Calculated properties

B2GP-PLYP-D3(BJ)//ωB97X-D3(BJ) predicts that the gas-phase dissociative ionization e⁻ + GeMe3Et → GeMe3⁺ + C2H5 + 2 e⁻ (remark: not checked against measurements) has a thermochemical threshold energy at 0 K of 9.51 eV.
r2SCAN-D4//ωB97X-D3(BJ) predicts that the gas-phase dissociative electron attachment e⁻ + IrCl(CO)3 → Ir(CO)3 + Cl⁻ (remark: not checked against measurements) has a thermochemical threshold energy at 0 K of 0.34 eV.
PBE0-D3(BJ)//ωB97X-D3(BJ) predicts that the gas-phase ion-pair formation e⁻ + NbEtF4 → NbEtF3⁺ + F⁻ + e⁻ (remark: not checked against measurements) has a thermochemical threshold energy at 0 K of 9.30 eV.
PBE0-D3(BJ)//ωB97X-D3(BJ) gives the gas-phase dissociative ionization e⁻ + AlMe2Cl → AlMe2⁺ + Cl + 2 e⁻ (remark: not checked against measurements) a thermochemical threshold energy at 0 K of 11.35 eV.
PBE0-D3(BJ)//ωB97X-D3(BJ) predicts that the gas-phase DEA channel Ta(SH)₂ + e⁻ → Ta(SH) + SH⁻ (remark: not checked against measurements; a ground state's spin is unsure) has a thermochemical threshold energy at 0 K of 1.80 eV.
ωB97M-V//ωB97X-D3(BJ) predicts that the gas-phase dissociative electron attachment e⁻ + ZnMe(GeH3) → Zn(GeH3)⁻ + CH3 (remark: not checked against measurements) has a thermochemical threshold energy at 0 K of 1.51 eV.
r2SCAN-D4//ωB97X-D3(BJ) gives the gas-phase ion-pair formation e⁻ + GaH2(OMe) → GaH2⁺ + OCH3⁻ + e⁻ (remark: not checked against measurements) a thermochemical threshold energy at 0 K of 9.57 eV.
r2SCAN-D4//ωB97X-D3(BJ) gives the gas-phase dissociative ionization e⁻ + GaH3(OMe2) → GaH2(OMe2)⁺ + H + 2 e⁻ (remark: not checked against measurements) a thermochemical threshold energy at 0 K of 9.02 eV.
PBE0-D3(BJ)//ωB97X-D3(BJ) gives the gas-phase dissociative ionization e⁻ + NbEtF4 → NbEtF3⁺ + F + 2 e⁻ (remark: not checked against measurements) a thermochemical threshold energy at 0 K of 12.52 eV.
CCSD(T)//ωB97X-D3(BJ) gives the gas-phase ion-pair dissociation e⁻ + CH₂F → CH₂⁺ + F⁻ + e⁻ (remark: not checked against measurements) a thermochemical threshold energy at 0 K of 12.08 eV.
ωB97M-V//ωB97X-D3(BJ) predicts that the gas-phase dissociative ionization e⁻ + GaH2(SiMe3) → GaH2⁺ + SiMe3 + 2 e⁻ (remark: not checked against measurements) has a thermochemical threshold energy at 0 K of 9.94 eV.
ωB97M-V//ωB97X-D3(BJ) predicts that the gas-phase DEA channel SnCl(OH) + e⁻ → SnCl⁻ + OH (remark: not checked against measurements) has a thermochemical threshold energy at 0 K of 2.68 eV.
B2GP-PLYP-D3(BJ)//ωB97X-D3(BJ) gives the gas-phase dissociative ionization e⁻ + ZrCpF3 → ZrF3 + Cp⁺ + 2 e⁻ (remark: not checked against measurements) a thermochemical threshold energy at 0 K of 12.50 eV.
B2GP-PLYP-D3(BJ)//ωB97X-D3(BJ) predicts that the gas-phase ion-pair formation e⁻ + SeCl(SH) → Se(SH)⁺ + Cl⁻ + e⁻ (remark: not checked against measurements; a ground state's spin is unsure) has a thermochemical threshold energy at 0 K of 7.84 eV.
B2GP-PLYP-D3(BJ)//ωB97X-D3(BJ) predicts that the gas-phase dissociative ionization e⁻ + HfCpF2 → HfF2 + Cp⁺ + 2 e⁻ (remark: not checked against measurements; the spin-orbit correction may lower a closed shell slightly too much) has a thermochemical threshold energy at 0 K of 12.62 eV.
PBE0-D3(BJ)//ωB97X-D3(BJ) predicts that the gas-phase dissociative electron attachment e⁻ + Mo(CO)5(CNMe) → Mo(CO)5⁻ + CNMe (CNMe: methyl isocyanide) (remark: not checked against measurements) has a thermochemical threshold energy at 0 K of -0.07 eV.
ωB97M-V//ωB97X-D3(BJ) predicts that the gas-phase ion-pair dissociation e⁻ + WOF₂ → WOF⁺ + F⁻ + e⁻ (remark: not checked against measurements) has a thermochemical threshold energy at 0 K of 11.66 eV.
CCSD(T)//ωB97X-D3(BJ) predicts that the FeCl⁺ + CO + 2e⁻ channel in electron ionization of gas-phase FeCl(CO) (remark: not checked against measurements) has a thermochemical threshold energy at 0 K of 9.57 eV.
r2SCAN-D4//ωB97X-D3(BJ) gives the gas-phase electron-impact dissociative ionization AlCl(NCO) + e⁻ → Cl⁺ + Al(NCO) + 2e⁻ (remark: not checked against measurements) a thermochemical threshold energy at 0 K of 16.42 eV.
r2SCAN-D4//ωB97X-D3(BJ) gives the electron-induced dipolar dissociation of gaseous Fe(CO)₂(NO)₂ into Fe(CO)₂(NO)⁺ and NO⁻ (remark: not checked against measurements) a thermochemical threshold energy at 0 K of 9.95 eV.
r2SCAN-D4//ωB97X-D3(BJ) gives the gas-phase dissociative electron attachment e⁻ + W(O)Me2 → W(O)Me + CH3⁻ (remark: not checked against measurements; a ground state's spin is unsure) a thermochemical threshold energy at 0 K of 3.28 eV.
PBE0-D3(BJ)//ωB97X-D3(BJ) gives the electron-induced dipolar dissociation of gaseous CH₂FCH₂ into CH₂F⁺ and CH₂⁻ (parent molecule: 2-fluoroethyl radical) (remark: not checked against measurements) a thermochemical threshold energy at 0 K of 12.86 eV.
r2SCAN-D4//ωB97X-D3(BJ) gives the gas-phase dissociative electron attachment e⁻ + ZnMe(NCO) → ZnMe + NCO⁻ (remark: not checked against measurements) a thermochemical threshold energy at 0 K of 1.11 eV.
r2SCAN-D4//ωB97X-D3(BJ) gives the gas-phase dissociative ionization e⁻ + ZnEt(CF3) → ZnEt + CF3⁺ + 2 e⁻ (remark: not checked against measurements) a thermochemical threshold energy at 0 K of 12.04 eV.
B2GP-PLYP-D3(BJ)//ωB97X-D3(BJ) predicts that the gas-phase dissociative ionization e⁻ + GeH2Et → GeH2 + C2H5⁺ + 2 e⁻ (remark: not checked against measurements) has a thermochemical threshold energy at 0 K of 10.11 eV.
r2SCAN-D4//ωB97X-D3(BJ) gives gas-phase negative ion formation via e⁻ + CHCl₂Br → CHCl₂ + Br⁻ (remark: not checked against measurements) a thermochemical threshold energy at 0 K of -0.98 eV.
CCSD(T)//ωB97X-D3(BJ) gives the Nb⁺ + H + 2e⁻ channel of gas-phase NbH electron ionization (remark: not checked against measurements; an atom's spin-orbit lowering may be too small) a thermochemical threshold energy at 0 K of 9.45 eV.
ωB97M-V//ωB97X-D3(BJ) predicts that the gas-phase ion-pair formation e⁻ + MoCpH(CO)3 → MoH(CO)3⁺ + Cp⁻ + e⁻ (remark: not checked against measurements) has a thermochemical threshold energy at 0 K of 10.35 eV.
CCSD(T)//ωB97X-D3(BJ) predicts that dissociative electron ionisation of an isolated HCO molecule into CO⁺, atomic hydrogen and 2 outgoing electrons (remark: not checked against measurements) has a thermochemical threshold energy at 0 K of 14.59 eV.
B2GP-PLYP-D3(BJ)//ωB97X-D3(BJ) gives the gas-phase dissociative ionization e⁻ + AlMe(NHtBu) → Al(NHtBu) + CH3⁺ + 2 e⁻ (remark: not checked against measurements) a thermochemical threshold energy at 0 K of 11.42 eV.
ωB97M-V//ωB97X-D3(BJ) gives the gas-phase dissociative ionization e⁻ + BH2(NMe3) → BH2 + NMe3⁺ + 2 e⁻ (remark: not checked against measurements) a thermochemical threshold energy at 0 K of 9.38 eV.
r2SCAN-D4//ωB97X-D3(BJ) gives gas-phase negative ion formation via e⁻ + SnH₃(OH) → SnH₂(OH) + H⁻ (remark: not checked against measurements) a thermochemical threshold energy at 0 K of 2.32 eV.